Computed values

[r²SCAN] amorphous InGaZnO4 with a low mass density of 5.53 g cm⁻³, nearest metal to an H on metal at an O vacancy holding two H (charge 0) (remark: such values missed their lab check; a learned potential made the glass; some sites include a lasting rearrangement of the glass): mean absolute ⁶⁷Zn quadrupolar coupling constant C_Q over 4 sites where that atom is Zn = 21.1 MHz, 4-site minimum of the magnitude of C_Q = eQV_zz/h for Zn-67 where the atom in question is Zn = 6.4 MHz, max abs(C_Q) of ⁶⁷Zn over 4 sites where the atom is Zn = 46.4 MHz, standard deviation (1σ) of the magnitude of the ⁶⁷Zn quadrupolar coupling constant C_Q over 4 Zn sites = 17.5 MHz, mean absolute ⁷¹Ga NQCC (C_Q) across 6 sites where that atom is Ga = 14.2 MHz, absolute ⁷¹Ga C_Q (lowest of 6 sites where that metal is Ga) = 7.2 MHz